Computed values

formula; space group; system; functional; remark; result
β-silicon nitride; #176; P_Si–H_i center, spin magnetic moments of 0 and 1 μB in charge states +2 and +1, respectively, metastable in charge state +2; HSE06 + one-dimensional multiphonon theory; "a lower electronic state was found; it has rearranged away from the named sites; one charge is never the lowest (negative U); the pair isn't bound at some charges; the carrier changes its orbital on the way; one vibration describes it poorly; from an extrapolated curve; near or past the s-wave limit, so it only shows fast capture; such values missed their lab check badly, and real capture can be far faster"; "electron-capture cross section of the +2 charge state at 300 K, direct multiphonon process 3.8e-13 cm²; electron-capture cross section of the +2 charge state at 150 K, direct multiphonon process 7.6e-13 cm²; electron-capture cross section of the +2 charge state at 450 K, direct multiphonon process 2.5e-13 cm²; electron capture coefficient Cn at 300 K by direct multiphonon capture, initial charge state +2 5.3e-06 cm³/s; Eσ for electron capture near 300 K, initial charge state q = +2 -0.03 eV"
IGZO; #10; point defect v_In, with an ordered cation distribution, In sublattice site surrounded by 6 O at 2.19 Å on average, net spin moment 2 μB when the charge is -1 and 1 μB when it is -2; HISS + one-dimensional multiphonon theory with HSE06 coupling; "one charge is never the lowest (negative U); such values missed their lab check badly, and real capture can be far faster"; electron-capture cross section of the -1 charge state at 300 K, direct multiphonon process 5.6e-19 cm²
diamond cubic Si; Fd-3m; Pd on Si's site next to interstitial H, net spin 0 μB at charge +1 and 1 μB at charge 0; r²SCAN + one-dimensional multiphonon theory with HSE06 coupling; "the carrier changes its orbital on the way; from an extrapolated curve; other routes probably dominate; such values missed their lab check badly, and real capture can be far faster"; electron-capture cross section of the +1 charge state at 300 K, direct multiphonon process 1.1e-21 cm²
α-quartz silica; -; point defect Fe_Si, spin state with total moment 5 μB for defect charge -1 and 4 μB for defect charge -2; HSE06 + one-dimensional multiphonon theory; "the repulsion is overstated; depends on where the coupling is taken; such values missed their lab check badly, and real capture can be far faster"; "electron-capture cross section of the -1 charge state at 300 K, direct multiphonon process 1.1e-21 cm²; electron-capture cross section of the -1 charge state at 150 K, direct multiphonon process 4.7e-23 cm²; electron-capture cross section of the -1 charge state at 450 K, direct multiphonon process 4.5e-21 cm²; electron capture coefficient Cn at 300 K by direct multiphonon capture, initial charge state -1 1.8e-14 cm³/s; Eσ for electron capture near 300 K, initial charge state q = -1 0.10 eV"
wurtzite gallium nitride; -; point defect Re_Ga, spin state with total moment 1 μB for defect charge +1 and 0 μB for defect charge 0; HSE06 + one-dimensional multiphonon theory; "other routes probably dominate; such values missed their lab check badly, and real capture can be far faster"; "electron-capture cross section of the +1 charge state at 300 K, direct multiphonon process 9.4e-19 cm²; electron-capture cross section of the +1 charge state at 150 K, direct multiphonon process 2.1e-18 cm²; electron-capture cross section of the +1 charge state at 450 K, direct multiphonon process 5.7e-19 cm²; electron capture coefficient Cn at 300 K by direct multiphonon capture, initial charge state +1 2.5e-11 cm³/s; Eσ for electron capture near 300 K, initial charge state q = +1 -0.03 eV"
4H-silicon carbide; #186; point defect Fe_i, spin state with total moment 2 μB for defect charge 0 and 1 μB for defect charge -1; HSE06 + one-dimensional multiphonon theory; "from an extrapolated curve; such values missed their lab check badly, and real capture can be far faster"; "electron-capture cross section of the 0 charge state at 300 K, direct multiphonon process 7.7e-15 cm²; electron-capture cross section of the 0 charge state at 150 K, direct multiphonon process 1.1e-14 cm²; electron-capture cross section of the 0 charge state at 450 K, direct multiphonon process 5.8e-15 cm²; electron capture coefficient Cn at 300 K by direct multiphonon capture, initial charge state 0 1.5e-07 cm³/s; Eσ for electron capture near 300 K, initial charge state q = 0 -0.02 eV"
monoclinic HfO2; P21/c; Mg on Hf's site, net spin 1 μB at charge -1 and 0 μB at charge -2; HSE06 + one-dimensional multiphonon theory; "one charge is never the lowest (negative U); the host also self-traps holes; from an extrapolated curve; near or past the s-wave limit, so it only shows fast capture; such values missed their lab check badly, and real capture can be far faster"; "direct multiphonon hole capture cross-section at 300 K, charge state -2 4.3e-12 cm²; direct multiphonon hole capture cross-section at 150 K, charge state -2 9.8e-12 cm²; direct multiphonon hole capture cross-section at 450 K, charge state -2 2.5e-12 cm²; direct multiphonon hole capture coefficient at 300 K for the defect in charge state -2 2.9e-05 cm³/s; local Arrhenius activation energy of the cross-section for capturing a hole at charge -2, near 300 K -0.03 eV"
beta-gallium oxide; #12; point defect As_O, 3-fold Ga-coordinated O site, mean distance 1.91 Å, total magnetic moment 1 μB for q = 0 and 0 μB for q = -1; HSE06 + one-dimensional multiphonon theory; "one charge is never the lowest (negative U); the host also self-traps holes; from an extrapolated curve; other routes probably dominate; such values missed their lab check badly, and real capture can be far faster"; "direct multiphonon hole capture cross-section at 300 K, charge state -1 2.4e-22 cm²; direct multiphonon hole capture cross-section at 150 K, charge state -1 1.8e-23 cm²; direct multiphonon hole capture cross-section at 450 K, charge state -1 4e-21 cm²; direct multiphonon hole capture coefficient at 300 K for the defect in charge state -1 1.4e-15 cm³/s; local Arrhenius activation energy of the cross-section for capturing a hole at charge -1, near 300 K 0.15 eV"
zinc-blende SiGe; -; point defect Ge_i, ordered-alloy cell, spin magnetization 1 μB with defect charge +1 and 0 μB with defect charge 0, defect charge +1 taken in a metastable atomic arrangement; HISS + one-dimensional multiphonon theory with HSE06 coupling; "one charge is never the lowest (negative U); the same atoms are lower as another defect; one vibration describes it poorly; from an extrapolated curve; other routes probably dominate; such values missed their lab check badly, and real capture can be far faster"; electron-capture cross section of the +1 charge state at 300 K, direct multiphonon process 5.9e-22 cm²
sapphire (alumina); -; point defect S_O, spin magnetic moments of 1 and 0 μB in charge states +3 and +2, respectively, metastable in charge state +3; HISS + one-dimensional multiphonon theory with HSE06 coupling; "one charge is never the lowest (negative U); the repulsion is overstated; depends on where the coupling is taken; such values missed their lab check badly, and real capture can be far faster"; direct multiphonon hole capture cross-section at 300 K, charge state +2 1.5e-20 cm²